Crystal & Space group & Functional & Largest paramagnetic-state d-shell local moment at long times [Bohr magnetons] & Maximum instantaneous local moment of a d shell [Bohr magnetons] \\
\hline
Cr$_{2}$FeAl & F-43m & PBEsol+DMFT & 0.656 & 2.085 \\